{"compound": "MoCoRhGa", "space_group": "P4/nmm", "system": "superlattice period 1 + 1", "method": "PBEsol", "net magnetic moment [μB per atom]": 0.25}
{"compound": "Fe₂PtPdSiGe", "space_group": "P4mm", "system": "superlattice period 2 + 2", "method": "PBEsol", "density of states within about 0.4 eV of the Fermi level [states/eV per atom]": 0.689, "spin polarisation near the Fermi level [%]": -67.03, "largest spin moment on one atom [μB]": 1.925, "magnetocrystalline anisotropy (positive for an easy axis) [meV/atom]": 0.241, "magnetocrystalline anisotropy per volume (positive for an easy axis) [MJ/m³]": 2.924, "orbital moment of the most magnetic element [μB]": 0.047}
{"compound": "PtRhIn₄", "space_group": "Pmmn", "system": "superlattice period 2 + 2", "method": "MACE-MPA-0 (machine-learned potential)", "shear modulus (Hill average) [GPa]": 23.76, "Young's modulus (Hill average) [GPa]": 64.76, "Poisson's ratio (Hill average)": 0.363, "longitudinal speed of sound in a polycrystal [km/s]": 3.425, "transverse speed of sound in a polycrystal [km/s]": 1.589, "elastic Debye temperature [K]": 189.4}
{"compound": "YNi2Ge2", "space_group": "P4/nmm", "method": "HSE06", "volume [Å³ per atom]": 15.7}
{"compound": "YBiO₄", "space_group": "C2/c", "method": "r2SCAN", "mean electron effective mass [electron masses]": 0.36}
{"compound": "NbS2", "space_group": "R3m", "method": "LDA", "volume [Å³ per atom]": 17.7}
{"compound": "Ti₅Cr", "space_group": "P-62m", "method": "PBEsol", "calculated band gap [eV]": 0.00}
{"compound": "ordered Hf₀.₅Ti₀.₅W₂N", "space_group": "P4mm", "system": "superlattice period 1 + 1", "method": "HSE06", "volume [Å³ per atom]": 13.3}